DFT results

Within r²SCAN+rVV10, tellurite (TeO$_{2}$) (at 600 K) is found to have a median mean free path of heat carriers of 11 nm, a median heat-carrier speed of 2.0 km/s and a κ-weighted median phonon relaxation time of 5.1 ps.

Within r²SCAN+SOC, Ca$_{3}$Ga$_{2}$P$_{4}$ in No. 15 is found to have an intrinsic electrical conductivity in the most conductive direction divided by the relaxation time at 900 K of 0.0033 ×10¹⁸ per Ω m s, a relaxation-time-normalized conductivity at 900 K (undoped, second-highest principal value) of 0.0020 ×10¹⁸ per Ω m s and an undoped conductivity-to-relaxation-time ratio in the third most conductive principal direction at 900 K of 0.0019 ×10¹⁸ per Ω m s.